| Crystal | Symmetry | Method | Local magnetic moment on Ce excluding the Ho 4f moments [Bohr magnetons] |
|---|---|---|---|
| CeHoZn2As2O2 | P4mm | DFT-r2SCAN | 0.89 |